Calculated properties

a shorted capacitor of polar (Pca21) Hf0.5Zr0.5O2 (001) between O-ended RuO2(100) electrodes, 8 cation planes thick, ordered alloy, rutile RuO2 strained to fit the film, abrupt single-domain model, polarization counted from cubic fluorite, with 1/2 O removed and 1/2 F added for each outermost cation at its top interface by TASK on r²SCAN+rVV10 geometries (remark: not checked against measurements; an electrode reconstructed; sensitive to spin) => ΦBn(P↑) − ΦBn(P↓), averaged over both interfaces 0.34 eV
(001)-oriented polar orthorhombic Hf₀.₅Zr₀.₅O₂ (space group Pca2_1) between short-circuited titanium-terminated TiN(111) electrodes, 8 cation planes thick, ordered alloy, rock-salt TiN strained to fit the film, abrupt single-domain model, polarization counted from cubic fluorite, with Ru in place of the metal of the electrode's first plane at its top interface by RPBE on r²SCAN+rVV10 geometries (remark: not checked against measurements) => ΦBn(P↑) − ΦBn(P↓), averaged over both interfaces 0.98 eV, [E(P↑) − E(P↓)]/A -1.26 J m-2
a shorted capacitor of polar (Pca21) Hf0.5Zr0.5O2 (111) between Ru(0001) electrodes, 6 cation planes thick, ordered alloy, hcp Ru strained to fit the film, abrupt single-domain model, polarization counted from cubic fluorite, with V in place of all the outermost cations and 1/2 O added for each outermost cation at its top interface by PBEsol on r²SCAN+rVV10 geometries (remark: not checked against measurements; sensitive to spin) => ΦBn(P↑) − ΦBn(P↓), averaged over both interfaces 0.19 eV
W/o-ZrO₂/W stack in short circuit ((001)-oriented Pca2_1 film, (110)-oriented metal), 8 cation planes thick, bcc W strained to fit the film, abrupt single-domain model, polarization counted from cubic fluorite, with 1/2 O removed and 1/2 F added for each outermost cation at its top interface by r²SCAN+rVV10 (remark: not checked against measurements) => ΦBn(P↑) − ΦBn(P↓), averaged over both interfaces -0.10 eV, [E(P↑) − E(P↓)]/A -0.08 J m-2, top-electrode voltage at which both polarization states are equally stable (to first order) 0.07 V
Ru/o-ZrO₂/Ru stack in short circuit ((111)-oriented Pca2_1 film, (0001)-oriented metal), 6 cation planes thick, hcp Ru strained to fit the film, abrupt single-domain model, polarization counted from cubic fluorite, with 1/2 F added for each outermost cation at its top interface by r²SCAN+rVV10 (remark: not checked against measurements; rough, as the potential in the film isn't linear) => ΦBn(P↑) − ΦBn(P↓), averaged over both interfaces 0.06 eV